Ag2BrCl (P4/mmm)
functional: r²SCAN
remark: doubtful: it includes the strain energy of another functional's geometry
enthalpy of mixing ΔH_mix from the Fm3̄m end members AgBr and AgCl: 5.780 meV/atom